Simulation summary

According to HSE06 + spin-orbit coupling, n-type carriers in SrLiAs (Pnma) has a highest power factor over relaxation time (300 K) of 9.8 ×10¹⁰ W/(m K² s), a highest power factor over relaxation time (600 K) of 31 ×10¹⁰ W/(m K² s) and a highest power factor over relaxation time (900 K) of 55 ×10¹⁰ W/(m K² s).

Experimentally, V2O5 (Pmmn) has an electronic permittivity of 4 and a refractive index of 2.42. At the DFT (r2SCAN) level, gamma′-divanadium pentoxide shows an electronic permittivity of 5.00, an ionic permittivity of 15.9, a refractive index of 2.24, a birefringence of 0.465, a reflectance below the gap of 0.146 and an electronic polarisability of 13.2 Å³ per formula unit.

At the r2SCAN+U level, FeBi2YO6 (R3) shows a mean on site force constant (Y) of 254 N/m, a mean on site force constant (Bi) of 178 N/m, a mean on site force constant (Fe) of 210 N/m and a mean on site force constant (O) of 142 N/m.

According to DFT (r2SCAN), GePN3 (P21) (at 300 K) has a lattice thermal conductivity (a) of 55 W/(m K), a lattice thermal conductivity (b) of 64 W/(m K) and a lattice thermal conductivity (c) of 52 W/(m K).

At the DFT (r2SCAN) level, LiCaAs (Pnma) shows a highest phonon frequency of 402 cm-1, a highest longitudinal phonon frequency at gamma of 391 cm-1, a mean phonon frequency of 214 cm-1, a Debye temperature of the mean phonon frequency of 410 K, a widest phonon gap of 43 cm-1 and a zero point energy of 39.8 meV/atom.

According to r2SCAN + spin-orbit coupling, electrons in BaTi(AsO4)2 (C2/m) has a highest power factor over relaxation time (300 K) of 7.2 ×10¹⁰ W/(m K² s), a highest power factor over relaxation time (600 K) of 13 ×10¹⁰ W/(m K² s) and a highest power factor over relaxation time (900 K) of 18 ×10¹⁰ W/(m K² s).

At the r2SCAN + spin-orbit coupling level, hole transport in claudetite II (arsenious oxide) shows a Seebeck coefficient at 300 K (doping 1e+18 per cm³) of 563 μV/K, a Seebeck coefficient at 300 K (doping 1e+19 per cm³) of 366 μV/K, a Seebeck coefficient at 300 K (doping 1e+20 per cm³) of 181 μV/K and a Seebeck coefficient at 300 K (doping 1e+21 per cm³) of 52 μV/K.

As measured, BAsO4 (tetragonal, I-4) has a refractive index of 1.68 (at 589 nm). According to DFT (r2SCAN), quartz-type BAsO4 (P3121) has an electronic permittivity of 3.07, an ionic permittivity of 3.51, a refractive index of 1.75, a birefringence of 0.036, a reflectance below the gap of 0.075 and an electronic polarisability of 6.05 Å³ per formula unit.